Q: What does r2SCAN shifted to the HSE06 gap give for SnW2O8 (space group P2/c)?
A: The E_onset (direct absorption, α = 1/μm) is 4.54 eV, the theoretical energy difference ΔE (absorption onset minus band gap) is 0.25 eV, the E_onset (direct absorption, α = 10/μm) is 5.06 eV, the direct absorption coefficient at 589 nm is 0.00 per μm and the limiting efficiency of a 0.5-micrometre-thick solar cell based on the direct absorption spectrum is 0.0 %.

Q: What does DFT-r2SCAN give for Rb2NpPuO6 (space group Fm-3m)?
A: The magnetic moment per atom is 0.00 μ_B/atom.

Task: estimate the DFT-r2SCAN result for LaYNb (space group P4/nmm).
Answer: CIELAB lightness 81, CIE 1976 a* coordinate 1, yellowness (b*) 1 and colour coordinate C* (CIELAB) 2

Task: estimate the DFT-r2SCAN result for RuRh2Pt6 (space group C2/m).
Answer: magnetic moment per atom 0.00 μ_B/atom